We ran HSE06 on r2SCAN geometries on an O atom (bonded to 2 In and 1 Zn; 3.45 Å from the defect) at an O vacancy holding one H (charge +1; as H on metal; the missing O was bonded to 2 Ga and 2 Zn; nearest metals Zn at 1.7 Å, Ga at 1.7 Å, Ga at 2.3 Å, Zn at 2.6 Å and Zn at 3.6 Å) in amorphous InGaZnO4 (remark: such values missed their lab check; a learned potential made the glass) and found that its ¹⁷O QCC (C_Q) is 4.66 MHz.